First-principles data

AgCu3F7 [C2/m] was studied in r2SCAN+U, where its avg. Bader vol. (Ag) equals 19.0 Å3, its avg. Bader vol. (Cu) equals 9.6 Å3 and its avg. Bader vol. (F) equals 12.5 Å3.
Within r2SCAN meta-GGA, tetragonal CaNiGa₃Ge [I4mm] is found to have an avg. Bader vol. (Ca) of 12.9 Å3, an avg. Bader vol. (Ni) of 15.6 Å3, an avg. Bader vol. (Ga) of 17.6 Å3 and an avg. Bader vol. (Ge) of 23.6 Å3.
Within r2SCAN meta-GGA, V11Pt [Immm] is found to have an avg. Bader vol. (V) of 12.5 Å3 and an avg. Bader vol. (Pt) of 22.4 Å3.
BiGaAl2Se6 [C2/c] was studied in r2SCAN+rVV10, where its avg. Bader vol. (Bi) equals 25.4 Å3, its avg. Bader vol. (Ga) equals 14.8 Å3, its avg. Bader vol. (Al) equals 6.3 Å3 and its avg. Bader vol. (Se) equals 38.0 Å3.
tetragonal BaSrNb₂O₆ [P4/mmm] was studied in r2SCAN meta-GGA, where its avg. Bader vol. (Ba) equals 21.3 Å3, its avg. Bader vol. (Sr) equals 16.5 Å3, its avg. Bader vol. (Nb) equals 9.8 Å3 and its avg. Bader vol. (O) equals 12.8 Å3.
monoclinic Ba₂Cu(OH)₆ [P2₁/c] was studied in r2SCAN+U, where its avg. Bader vol. (Ba) equals 23.3 Å3, its avg. Bader vol. (Cu) equals 10.7 Å3, its avg. Bader vol. (O) equals 15.4 Å3 and its avg. Bader vol. (H) equals 2.1 Å3.
Within r2SCAN meta-GGA, orthorhombic Sr₃(Se₂O₅)(SeO₃)Cl₂ [Pnma] is found to have an avg. Bader vol. (Sr) of 17.2 Å3, an avg. Bader vol. (Se) of 15.7 Å3, an avg. Bader vol. (Cl) of 31.6 Å3 and an avg. Bader vol. (O) of 14.8 Å3.
monoclinic CsKCuBr₄ [P2₁/m] was studied in r2SCAN+U+rVV10, where its avg. Bader vol. (Cs) equals 38.8 Å3, its avg. Bader vol. (K) equals 21.7 Å3, its avg. Bader vol. (Cu) equals 13.7 Å3 and its avg. Bader vol. (Br) equals 39.4 Å3.
Within r2SCAN meta-GGA, monoclinic Sc₂Fe₂Ge₂C [C2/m] is found to have an avg. Bader vol. (Sc) of 10.8 Å3, an avg. Bader vol. (Fe) of 12.4 Å3, an avg. Bader vol. (Ge) of 21.5 Å3 and an avg. Bader vol. (C) of 13.8 Å3.
Within r2SCAN+rVV10, rhombohedral K₃La₃USe₈ [R3̄m] is found to have an avg. Bader vol. (K) of 22.2 Å3, an avg. Bader vol. (La) of 22.4 Å3, an avg. Bader vol. (U) of 21.1 Å3 and an avg. Bader vol. (Se) of 41.5 Å3.
trigonal Mn₂TeSe₃ [P3̄m1] was studied in r2SCAN+rVV10, where its avg. Bader vol. (Mn) equals 10.8 Å3, its avg. Bader vol. (Te) equals 31.3 Å3 and its avg. Bader vol. (Se) equals 26.7 Å3.
Within r2SCAN meta-GGA, orthorhombic NiPt [Pmc2₁] is found to have an avg. Bader vol. (Ni) of 10.2 Å3 and an avg. Bader vol. (Pt) of 16.2 Å3.
orthorhombic Ba₇BiTe₅ [Cmcm] was studied in r2SCAN+rVV10, where its avg. Bader vol. (Ba) equals 33.2 Å3, its avg. Bader vol. (Bi) equals 70.4 Å3 and its avg. Bader vol. (Te) equals 56.0 Å3.
Within r2SCAN meta-GGA, hexagonal Zr₆CoBi₂ [P6̄2m] is found to have an avg. Bader vol. (Zr) of 18.6 Å3, an avg. Bader vol. (Co) of 22.5 Å3 and an avg. Bader vol. (Bi) of 32.1 Å3.
Within r2SCAN+rVV10, monoclinic Ba₆PtAs₂ [C2/m] is found to have an avg. Bader vol. (Ba) of 50.6 Å3, an avg. Bader vol. (Pt) of 48.0 Å3 and an avg. Bader vol. (As) of 48.2 Å3.
tetragonal LaAg₈Al₄ [I4/mmm] was studied in r2SCAN meta-GGA, where its avg. Bader vol. (La) equals 21.8 Å3, its avg. Bader vol. (Ag) equals 20.6 Å3 and its avg. Bader vol. (Al) equals 12.3 Å3.
monoclinic CuMgMn₃O₈ [C2/m] was studied in r2SCAN+U, where its avg. Bader vol. (Cu) equals 7.8 Å3, its avg. Bader vol. (Mg) equals 4.7 Å3, its avg. Bader vol. (Mn) equals 7.2 Å3 and its avg. Bader vol. (O) equals 13.3 Å3.
double perovskite LiBa₂OsO₆ was studied in r2SCAN meta-GGA, where its avg. Bader vol. (Li) equals 3.1 Å3, its avg. Bader vol. (Ba) equals 21.4 Å3, its avg. Bader vol. (Os) equals 9.1 Å3 and its avg. Bader vol. (O) equals 13.0 Å3.
Within r2SCAN meta-GGA, monoclinic La₃Co₄Ni₂ [C2/m] is found to have an avg. Bader vol. (La) of 22.1 Å3, an avg. Bader vol. (Co) of 18.2 Å3 and an avg. Bader vol. (Ni) of 18.8 Å3.
orthorhombic PtAu₅Zn₆ [Immm] was studied in r2SCAN meta-GGA, where its avg. Bader vol. (Pt) equals 19.8 Å3, its avg. Bader vol. (Au) equals 19.7 Å3 and its avg. Bader vol. (Zn) equals 11.1 Å3.
rhombohedral AgSn₂SeS₃ [R3̄m] was studied in r2SCAN+rVV10, where its avg. Bader vol. (Ag) equals 22.3 Å3, its avg. Bader vol. (Sn) equals 17.0 Å3, its avg. Bader vol. (Se) equals 31.4 Å3 and its avg. Bader vol. (S) equals 26.3 Å3.
monoclinic K₃YSb₂Se₆ [C2/m] was studied in r2SCAN+rVV10, where its avg. Bader vol. (K) equals 21.4 Å3, its avg. Bader vol. (Y) equals 15.5 Å3, its avg. Bader vol. (Sb) equals 22.3 Å3 and its avg. Bader vol. (Se) equals 36.8 Å3.
rhombohedral Ca₂LaZn₉ [R3̄m] was studied in r2SCAN meta-GGA, where its avg. Bader vol. (Ca) equals 14.2 Å3, its avg. Bader vol. (La) equals 23.3 Å3 and its avg. Bader vol. (Zn) equals 19.1 Å3.
orthorhombic MgRuB [Fddd] was studied in r2SCAN meta-GGA, where its avg. Bader vol. (Mg) equals 6.1 Å3, its avg. Bader vol. (Ru) equals 21.4 Å3 and its avg. Bader vol. (B) equals 11.6 Å3.
monoclinic Sr₂Pd₂Bi [C2/c] was studied in r2SCAN+rVV10, where its avg. Bader vol. (Sr) equals 19.6 Å3, its avg. Bader vol. (Pd) equals 26.9 Å3 and its avg. Bader vol. (Bi) equals 35.1 Å3.
Within r2SCAN meta-GGA, monoclinic PbYbF₇ [P2₁] is found to have an avg. Bader vol. (Pb) of 12.9 Å3, an avg. Bader vol. (Yb) of 11.5 Å3 and an avg. Bader vol. (F) of 15.1 Å3.
tetragonal CdZnSn₂As₄ [I4̄] was studied in r2SCAN+rVV10, where its avg. Bader vol. (Cd) equals 22.9 Å3, its avg. Bader vol. (Zn) equals 16.3 Å3, its avg. Bader vol. (Sn) equals 24.9 Å3 and its avg. Bader vol. (As) equals 30.6 Å3.
Within r2SCAN meta-GGA, La3O3(AsO4) [C2/m] is found to have an avg. Bader vol. (La) of 19.5 Å3, an avg. Bader vol. (As) of 7.7 Å3 and an avg. Bader vol. (O) of 15.7 Å3.
Within r2SCAN+rVV10, La4SnBiO [Cmcm] is found to have an avg. Bader vol. (La) of 25.9 Å3, an avg. Bader vol. (Sn) of 45.1 Å3, an avg. Bader vol. (Bi) of 45.8 Å3 and an avg. Bader vol. (O) of 13.0 Å3.
hexagonal Ba₃MgGa₃ [P6₃/mmc] was studied in r2SCAN meta-GGA, where its avg. Bader vol. (Ba) equals 32.2 Å3, its avg. Bader vol. (Mg) equals 29.2 Å3 and its avg. Bader vol. (Ga) equals 36.8 Å3.
Pu6P5Cl [C2/m] was studied in r2SCAN meta-GGA, where its avg. Bader vol. (Pu) equals 21.2 Å3, its avg. Bader vol. (P) equals 26.7 Å3 and its avg. Bader vol. (Cl) equals 22.8 Å3.
tetragonal CaCu₈P₄ [I4/m] was studied in r2SCAN meta-GGA, where its avg. Bader vol. (Ca) equals 15.5 Å3, its avg. Bader vol. (Cu) equals 11.7 Å3 and its avg. Bader vol. (P) equals 20.1 Å3.